* Hf2SnS6 (space group C2/m): DFT-PBEsol (remark: doubtful: it includes the strain energy of another functional's geometry) ΔH$_{f}$ -1.19 eV per atom
* ferroelectric lithium niobate: SevenNet-0+D3(BJ) (machine-learned potential) ΔH$_{f}$ -2.55 eV per atom; vs expt.: formation enthalpy -1365.2 kJ/mol, or -2.8299 eV/atom (hexagonal, 298 K)
* Au4N3BrCl2 (space group C2): SCAN (remark: doubtful: it includes the strain energy of another functional's geometry) ΔH$_{f}$ 0.73 eV per atom
* AuTlGa (space group Imma, #74): PBE+D3(BJ) (remark: doubtful: it includes the strain energy of another functional's geometry) ΔH$_{f}$ -0.02 eV per atom
* Ge5Si9 (space group Imm2): DFT-PBEsol ΔH$_{f}$ 0.01 eV per atom
* Ba$_{3}$Al$_{3}$Si$_{2}$Ge (space group R32, #155): revPBE+D3(BJ) (remark: doubtful: it includes the strain energy of another functional's geometry) ΔH$_{f}$ -0.38 eV per atom
* half-Heusler TiPtGe (space group F$\bar{4}$3m, #216): SevenNet-l3i5 (machine-learned potential) ΔH$_{f}$ -0.89 eV per atom
* Cd$_{2}$MgHgS$_{2}$Te$_{2}$ (space group Cm, #8): PET-OMat-S+D3(BJ) (machine-learned potential) ΔH$_{f}$ -0.54 eV per atom